Computed values

r2SCAN+rVV10 gives the (001) surface of Ca8Cd7As6Se6 [Pm] a surface energy σ of 0.58 J m⁻².
r2SCAN meta-GGA predicts that the (010) surface of Zn15Hf16RuO48 [P1] (remark: may be polar) has a surface energy σ of 1.54 J m⁻².
r2SCAN meta-GGA predicts that the (001) face of beryllium selenide [P4_2/mnm] has a surface energy σ of 0.49 J m⁻².
r2SCAN meta-GGA predicts that the (011) face of PbCu4Au3O12 [P2] has a surface energy σ of 1.04 J m⁻².
r2SCAN meta-GGA predicts that the (2-1-16) face of Ho2ScNi2 [R-3] (no spin) has a surface energy σ of 1.28 J m⁻².
r2SCAN+rVV10 gives the (010) surface of CsSnCl3 [Pnma] a surface energy σ of 0.16 J m⁻².
r2SCAN meta-GGA predicts that the (011) face of Ho3Cu3AlSi2 [Cmc2_1] has a surface energy σ of 1.33 J m⁻².
r2SCAN meta-GGA gives the (105) face of MoReB2 [I4_1md] a surface energy σ of 2.34 J m⁻².
r2SCAN meta-GGA gives the (40-1) surface of Pt2Ge5 [C2/c] (remark: perhaps lowered by a distortion) a surface energy σ of 0.70 J m⁻².
r2SCAN meta-GGA predicts that the (115) face of Mg2Pt7Au [P4/mmm] has a surface energy σ of 1.51 J m⁻².
r2SCAN meta-GGA predicts that the (311) face of C15 HfW2 [Fd-3m] has a surface energy σ of 3.23 J m⁻².
r2SCAN meta-GGA predicts that the (001) face of ZnBeTe2 [Cmmm] has a surface energy σ of 0.30 J m⁻².
r2SCAN meta-GGA predicts that the (120) face of CuAl2PN4 [Pmn2_1] has a surface energy σ of 2.05 J m⁻².
r2SCAN meta-GGA predicts that the (10-12) face of Sc2BeB2C [P-6m2] has a surface energy σ of 2.26 J m⁻².
r2SCAN meta-GGA predicts that the (111) face of Ta10C9 [C2/m] has a surface energy σ of 3.06 J m⁻².
r2SCAN meta-GGA gives the (101) face of Ca5Ga19Si [I4] a surface energy σ of 0.76 J m⁻².
r2SCAN meta-GGA gives the (111) face of PtCu2Ag5 [P4/mmm] a surface energy σ of 1.21 J m⁻².
r2SCAN meta-GGA predicts that the (1-10) face of Be8Ge8BiP15 [P1] has a surface energy σ of 0.99 J m⁻².
r2SCAN meta-GGA gives the (01-18) face of GdCu5In [R-3m] a surface energy σ of 1.47 J m⁻².
r2SCAN meta-GGA predicts that the (103) face of La2IrTa3O12 [P2_1] has a surface energy σ of 1.38 J m⁻².
r2SCAN+rVV10 predicts that the (101) face of orthorhombic perovskite strontium hafnate [Pnma] has a surface energy σ of 1.52 J m⁻².
r2SCAN meta-GGA gives the (061) surface of Ti3Mo2Tc2 [Cmcm] a surface energy σ of 2.77 J m⁻².
r2SCAN meta-GGA predicts that the (010) face of Sm2GeSb [Cmcm] has a surface energy σ of 0.58 J m⁻².
r2SCAN meta-GGA predicts that the (10-12) face of BaPd [P6_3/mmc] has a surface energy σ of 0.62 J m⁻².
r2SCAN meta-GGA gives the (01-12) surface of Ni2Ga2Al [P-3m1] (no spin) a surface energy σ of 1.75 J m⁻².
r2SCAN meta-GGA predicts that the (10-11) surface of LuInZr2N2 [P63/mmc] has a surface energy σ of 1.60 J m⁻².
r2SCAN+rVV10 gives the (01-13) surface of Mg2SI2 [P-3m1] a surface energy σ of 0.23 J m⁻².
r2SCAN+rVV10 gives the (100) face of Er5Rh2Te2 [Cmce] a surface energy σ of 0.64 J m⁻².
r2SCAN meta-GGA gives the (100) face of TaNi2Ru [P4/mmm] a surface energy σ of 2.96 J m⁻².
r2SCAN+rVV10 gives the (001) surface of BeAlZr2Te2 [Amm2] a surface energy σ of 0.21 J m⁻².
r2SCAN meta-GGA predicts that the (21-30) surface of Mg3ZnO4 [P63mc] has a surface energy σ of 1.44 J m⁻².
r2SCAN meta-GGA gives the (001) face of Ti6Al2N [I4/mmm] a surface energy σ of 1.91 J m⁻².